Calculated properties

With DFT-r2SCAN, we obtain for ZrReP (space group P-62m, #189) a cell volume per atom of 15.5 A^3/atom. With r2SCAN+D4, we obtain for (PCl3)(P4O9) (space group Cm, #8) a cell volume per atom of 18.6 A^3/atom. With DFT-r2SCAN, we obtain for NaBiF4 (space group P-6, #174) a cell volume per atom of 13.1 A^3/atom. With DFT-r2SCAN, we obtain for Hg3V2O8 (space group R-3m, #166) a cell volume per atom of 14.2 A^3/atom.